[DFT (r2SCAN)] rhombohedral LaAlO3 (R-3c), vacancy of O next to interstitial H, charge +1 (remark: the H fills the vacancy): average net Bader charge of 2 aluminum atoms at a distance of 2.0 Å from the defect centre = 2.49 e, QTAIM charge of a single La atom 2.6 Å away from the defect centre = 2.14 e, average net Bader charge of 8 oxygen atoms at a distance of 2.6 Å from the defect centre = -1.56 e, average net Bader charge of 2 lanthanum atoms at a distance of 2.7 Å from the defect centre = 2.14 e, QTAIM charge of a single La atom 2.9 Å away from the defect centre = 2.15 e, QTAIM charge of a single O atom 3.6 Å away from the defect centre = -1.55 e
[DFT (r2SCAN)] zinc-blende AlAs (F-43m), Sc_Al center, charge 0, atom: Al with 4 As at 2.45 to 2.46 Å, 4.1 Å from the defect: Al Bader charge q (ground state) = 1.99 e, change in Al Bader charge relative to the perfect crystal = 0.00 e
[DFT (r2SCAN)] beta-Ga2O3 (C2/m), Al on Ga's site next to Al on Ga's site, charge 0, on the Ga site with 6 O at 1.94 to 2.08 Å, atom: Al with 6 O at 1.88 to 2.01 Å, part of the defect: Al Bader charge q (ground state) = 2.53 e
[r2SCAN on r2SCAN+rVV10 geometries] hydroxylated (1-102) surface of α-Al2O3 with OH coverages of 4.1 nm⁻² (terminal) and 4.1 nm⁻² (bridging), surface Al atom (bonded to 5 O, and to S of the adsorbate; 1.6 Å below the adsorbate-free surface's top heavy atom) beside intact adsorbed EtSH, coverage 0.82 × 10¹⁴ cm⁻² (remark: at best metastable, as a reacted form is lower): ground-state QTAIM charge of Al = 2.48 e, QTAIM charge of Al in the presence of the core hole, including the hole's charge = 2.80 e
[DFT (r2SCAN)] TaN (P-6m2), cleavage fracture on a (10-10) plane decorated with Al_Ta substitutional defects, WC-type crystal split between planes 1.70 Å apart, Al at 2.95 per nm² (1 per 4 primitive cells of the plane), no net charge, one half N-terminated and the other Ta-terminated, Al found on the Ta-terminated half after relaxation (remark: r2SCAN probably overstates the clean faces' magnetism): q_Bader(Al) = 2.14 e, minimum Al-N distance = 2.045 Å, Al height above the topmost host atom = -0.37 Å
[DFT (r2SCAN)] Ti3AlC(001)/a-HfO2/Ti3AlC(001) MIM structure, Al atom (bonded to 1 C at 2.17 Å, 5 Ti at 2.90 to 3.06 Å and 1 Hf at 3.33 Å; bonded to the added C; in the electrode's outer plane) at C on O's site (0.4 Å outside the electrode's outer plane) in a stack (remark: one small model of the interface; includes a wider rearrangement of the stack; atoms move off their sites; the stack's own moments are left out): ground-state QTAIM charge of Al = -0.35 e
[DFT (r2SCAN)] wurtzite AlN (P63mc), O on N's site next to Y on Al's site, charge -1, atom: Al with 1 O at 1.76 Å and 3 N at 1.86 to 1.91 Å, 1.8 Å from the defect: Al Bader charge q (ground state) = 2.39 e, change in Al Bader charge relative to the perfect crystal = -0.01 e
[r2SCAN on r2SCAN+rVV10 geometries] (-111)-oriented monoclinic HfO2 with a hydroxylated surface holding 2.3 terminal OH, 2.3 bridged OH and 2.3 H2O per square nanometre, Al atom (in C2H6Al; bonded to 2 C, and to 2 O of the surface) of the adsorbed product of the step O-H* + AlMe3 → O-AlMe2* + CH4, coverage 0.76 × 10¹⁴ cm⁻² (remark: the product may have lower forms): ground-state QTAIM charge of Al = 2.38 e, QTAIM charge of Al in the presence of the core hole, including the hole's charge = 2.60 e, increase in the adsorbate's Bader electron population with the core hole (an overestimate of the charge transfer) = 0.25
[DFT (r2SCAN)] TiN (Fm-3m), cleavage fracture on a (100) plane decorated with Al_Ti substitutional defects, Al coverage 2.79 nm⁻², i.e. 1 per 4 surface primitive cells, neutral supercell, cut at a 2.12 Å interplanar spacing, both faces Ti/N-terminated, pre-cleavage state with Al embedded in the bulk: q_Bader(Al) = 2.47 e, minimum Al-N distance = 2.042 Å, out-of-plane expansion at the sheet = -0.01 Å
[DFT (r2SCAN)] V2AlC (P6_3/mmc), Mn+1AXn-type layered structure: net Bader charge of Al on the site with 6 V and 6 Al nearest neighbors = -0.26 e, q_Bader(V), 3-fold C-coordinated site = 1.00 e, q_Bader(C), 6-fold V-coordinated site = -1.74 e
[DFT (r2SCAN)] amorphous Al2O3 film with TiN(001) top and bottom electrodes and 5.2 × 10¹⁴ cm⁻² of extra oxygen, added Al atom (bonded to 6 O at 1.89 to 2.11 Å; 2.1 Å into the amorphous Al2O3 from the electrode's outer plane) at Al on N's site (2.1 Å into the amorphous Al2O3 from the electrode's outer plane) in a stack (remark: one small model of the interface; the stack has a lower, rebuilt form; includes a wider rearrangement of the stack; atoms move off their sites): ground-state QTAIM charge of Al = 2.59 e, on-site electron population difference, core-hole state minus ground state, in bands within ~1 eV of EF = 0.02
[DFT (r2SCAN)] MgO (Fm-3m), (Al_Mg + V_O) complex, charge +1, atom: Al with 5 O at 1.94 to 1.98 Å, part of the defect: Al Bader charge q (ground state) = 1.17 e
[DFT (r2SCAN)] Ni2Si (Pnma), Al_Ni center, lowest-energy inequivalent site: q_Bader(Al) = 2.22 e, magnetic moment on the Al atom = 0 μ_B, Ω_rel = 4.6 Å³, minimum Al-Ni distance = 2.41 Å, minimum Al-Si distance = 2.52 Å
[DFT (r2SCAN)] amorphous Al2O3 between Mo(110) electrodes, Al atom (bonded to 5 O at 1.79 to 2.04 Å; 4.8 Å into the amorphous Al2O3 from the electrode's outer plane) in a stack (remark: one small model of the interface; the stack has a lower, rebuilt form): ground-state QTAIM charge of Al = 2.59 e, on-site electron population difference, core-hole state minus ground state, in bands within ~1 eV of EF = 0.01
[DFT (r2SCAN)] zinc-blende ZnS (F-43m), Ag on Zn's site next to Al on Zn's site, charge 0, atom: Al with 4 S at 2.23 to 2.28 Å, part of the defect: Al Bader charge q (ground state) = 2.28 e
[r2SCAN on r2SCAN+rVV10 geometries] α-cristobalite SiO2(101) slab with Si-H coverage of 4.9/nm², Al atom (bonded to 3 Cl, and to O of the surface) of intact adsorbed AlCl3, coverage 0.61 × 10¹⁴ cm⁻²: ground-state QTAIM charge of Al = 2.40 e, QTAIM charge of Al in the presence of the core hole, including the hole's charge = 2.62 e, increase in the adsorbate's Bader electron population with the core hole (an overestimate of the charge transfer) = 0.14